## B2CS (space group R3m), at 4.5 GPa
LDA results
calculated minimum direct band gap: 2.844 eV

## orthorhombic NbHf2TiSi4 (space group Pmmm)
PBEsol results
formation energy from the elements: -0.5 eV per atom

## orthorhombic MoTi2ZrSi8 (space group C222), -3.6% uniaxial deformation along [001]
PBE results
D(E) averaged from about 0.4 eV below to about 0.4 eV above E_F: 0.362 states/eV per atom
strain-induced change in total energy: 20.43 meV/atom
uniaxial stress σ (positive in tension): -12.25 GPa

## orthorhombic ditungsten carbide, +0.8% uniaxial deformation along [001]
PBEsol results
remark: without LO-TO splitting
top zone-centre optical mode: 743 1/cm